DFT results

Si$_7$C (Amm2, no. 38), -2% biaxial strain in the (010) plane / r²SCAN / density of states within about 0.2 eV of the Fermi energy 0.079 states/eV per atom / strain energy 9.891 meV per atom / average in-plane normal stress (+ tensile, − compressive) -4.450 GPa
YNi4Si (Cmmm) / LDA / density of states within about 0.2 eV of the Fermi energy 0.584 states/eV per atom
TiWPtAl3 (Amm2), -3% uniaxial strain along [010], other dimensions held / PBEsol / density of states within about 0.2 eV of the Fermi energy 0.284 states/eV per atom / strain energy 10.83 meV per atom / σ$_{uniaxial}$ (tensile > 0) -8.089 GPa
Mg$_2$Ta$_2$Ti (I4/mmm, no. 139) / r²SCAN / density of states within about 0.2 eV of the Fermi energy 0.801 states/eV per atom